With DFT (LDA), we obtain for rhombohedral InScO₃ (space group #160) (remark: doubtful: it includes the strain energy of another functional's geometry) an enthalpy of formation of -2.87 eV per atom.
With DFT-r2SCAN, we obtain for trigonal BaMgIn₂Ga₂ (space group #164) a density of electronic states g(E) within roughly 0.4 eV on either side of the Fermi level of 0.465 states/eV per atom.
With r2SCAN+SOC, we obtain for tetragonal MgZr₂Ir₃(110) (space group #123) (slab thickness = 9.3 Å) a vacuum work function of 4.35 eV.
With MS1, we obtain for a neutral Ru-on-Pt antisite in Ru2PtAg (space group Cm) (36-atom cell, from the pure elements) (remark: doubtful: it includes the strain energy of another functional's geometry) an energy of formation of 0.56 eV.
With DFT-PBEsol, we obtain for Ca3Ag2F8 (space group P2/m) an average electron effective mass of 0.96 m₀.
With PET-OMAD-S (machine-learned potential), we obtain for a Cu_S⁰ center in rhombohedral CuS₂ (space group #166) (supercell size: 24 atoms, chemical potential limit: Cu-rich) an energy of formation of 0.75 eV.
With HISS, we obtain for tetragonal Co₃Pt₄Ni(100) (space group #139) (slab thickness = 5.7 Å) a density of electronic states g(E) within roughly 0.2 eV on either side of the Fermi level of 0.300 states/eV per atom, a spin polarization near EF of -17.58 % and a maximum atom-resolved spin moment of 2.690 Bohr magnetons.
Calculations on orthorhombic Ca₂CdSb₂(100) (space group #62) (slab thickness = 10.7 Å) with DFT-r2SCAN yield a conduction band minimum below the vacuum level of 2.17 eV.
Calculations on tetragonal VPt₁₄Ni (space group #123) with DFT-r2SCAN (remark: doubtful) yield a density of electronic states g(E) within roughly 0.4 eV on either side of the Fermi level of 1.162 states/eV per atom.
With DFT-HSE06, we obtain for tetragonal Hf₄CuGa(101) (space group #124) (slab thickness = 6.1 Å) (remark: doubtful: it includes the strain energy of another functional's geometry) a surface formation energy of 1.90 J m-2.
With DFT-r2SCAN, we obtain for monoclinic MnPdCo₃Ni₃ (space group #6) a density of electronic states g(E) within roughly 0.4 eV on either side of the Fermi level of 0.829 states/eV per atom, a spin polarization near EF of -66.05 %, a maximum atom-resolved spin moment of 3.668 Bohr magnetons and a mixing energy relative to MnPdNi₆ and MnPdCo₆ in the P6̄m2 structure of -10.67 meV/atom.
Calculations on the (100) surface of Pb3SSeTe (space group C2/m) (19.5 Å film) with DFT-HSE06 yield a surface formation energy of 0.29 J m-2.
With DFT-HSE06, we obtain for orthorhombic Y₃CuO (space group #63) (remark: doubtful: it includes the strain energy of another functional's geometry) an enthalpy of formation of -1.30 eV per atom.
Calculations on hexagonal Mg₃Hf₃Zr (space group #176) with N12 (remark: doubtful: it includes the strain energy of another functional's geometry) yield an enthalpy of formation of 0.10 eV per atom.
Calculations on monoclinic ordered Cd₀.₈Hg₀.₂O(100) (space group #12) (slab thickness = 14.4 Å) with DFT-HSE06 (remark: doubtful: it includes the strain energy of another functional's geometry) yield a surface formation energy of 1.35 J m-2.
With BEEF-vdW, we obtain for a Rh_Sb⁰ center (site 2 of 3) in tetragonal Sr₂Rh₃AgSb₄ (space group #115) (30-atom host supercell) a density of electronic states g(E) within roughly 0.4 eV on either side of the Fermi level of 0.652 states/eV per atom.